First-principles data

Formula; Symmetry; Case; Functional; Result
Au2InZr3; P4/mmm; uniaxial strain ∥ [001]: -1%; DFT (LDA); "density of states within about 0.2 eV of the Fermi energy 0.830 states/eV per atom; uniaxial stress σ (positive in tension) -0.849 GPa"
ScSb; P63/mmc; started as wurtzite; vdW-DF2; "density of states within about 0.2 eV of the Fermi energy 0.142 states/eV per atom; shear modulus (VRH average) 12.09 GPa; Hill Young's modulus E_H 33.35 GPa; ΔE relative to the B1 phase 117.7 meV per atom; Hill-averaged Poisson ratio 0.380"